{"formula": "HfO2", "case": "oxygen recoil atom, monoclinic baddeleyite structure, axes a < b < c, β = 99°, bonded to 4 Hf, 192-atom cell at 0 K, kicked along [0.99 -1 -0.94], 71° from pointing at a bonded neighbour, on a line that passes 0.1 Å from the O atom 3.6 Å ahead", "xc": "r2SCAN molecular dynamics", "maximum excursion d_max of the primary knock-on atom (PKA) following a recoil of 11.9 eV [Å]": 2.32}